Computed values

- Br6MnSnTl in P312: r2SCAN+U+rVV10 splitting between the top valence band and the next same-spin band 0.72 eV
- CaMg4Sn5 in P4/mmm: r2SCAN L* (CIELAB colour) 87, a* 13, b* (CIELAB color) 11, CIE 1976 a,b chroma 17
- O6SbSnV in P4_2nm: HSE06 calculated VBM–CBM gap 2.49 eV
- Li2TeBr6 in P-31m: r2SCAN+rVV10 electron DOS effective mass 3.0 m_e, effective density of states in the conduction band at 300 K 1.3e+20 cm⁻³, ΔE to next CB 0.00 eV, hole eff. mass 1.6 m_e, m_h* (DOS) 2.1 m_e, effective density of states for holes at T = 300 K 7.8e+19 cm⁻³
- AlCuHfS4 in Imma: r2SCAN E above hull 40 meV atom⁻¹, E_coh per atom 4.95 eV per atom, mass per unit volume 5.01 g/cc, SOC-corrected formation energy -1.287 eV per atom
- C7H4S3 in C2/c: r2SCAN+rVV10 electron DOS effective mass 8.9 m_e, effective density of states in the conduction band at 300 K 6.6e+20 cm⁻³, ΔE to next CB 0.00 eV, hole eff. mass 4.4 m_e, m_h* (DOS) 6.3 m_e, effective density of states for holes at T = 300 K 4e+20 cm⁻³
- Cl6Rb2Ta in I4/mmm: HSE06 magnitude of the largest Ta magnetic moment within atomic spheres 0.54 Bohr magnetons
- In7Pt4Y3 in C2/m: r2SCAN resistivity–mean free path product along the worst axis 44.9 ×10⁻¹⁶ Ω m²
- Ca8As3PI4 in R-3m: r2SCAN+rVV10 average Bader charge of Ca 1.45 e, average Bader charge of As -2.03 e, average Bader charge of P -2.06 e, average Bader charge of I -0.86 e
- C5H5Cl2CuNO in P21/c: r2SCAN+rVV10 electron DOS effective mass 13 m_e, effective density of states in the conduction band at 300 K 1.2e+21 cm⁻³, separation between the lowest conduction band and the next one of the same spin 0.00 eV, hole eff. mass 33 m_e, m_h* (DOS) 15 m_e, effective density of states for holes at T = 300 K 1.5e+21 cm⁻³
- CuTe2Y3 in C2/m: r2SCAN+rVV10 single-crystal elastic constant C44 40.5 GPa, single-crystal elastic constant C55 39.8 GPa, single-crystal elastic constant C66 26.9 GPa, single-crystal elastic constant C15 -19.0 GPa, single-crystal elastic constant C25 18.7 GPa, single-crystal elastic constant C35 -1.2 GPa
- NaEuS2 in R-3m: r2SCAN resistivity–mean free path product along the worst axis 93.4 ×10⁻¹⁶ Ω m², spin polarization of the current 100 %